Calculated properties

With GGA-PBE, we obtain for NaCoO2 (space group P-3m1) a calculated Eg (direct) of 1.002 eV. With LDA, we obtain for CaCd2ZnO4 (space group #6) (+2.4% shear strain between [010] and [001]) a calculated Eg (direct) of 0.719 eV.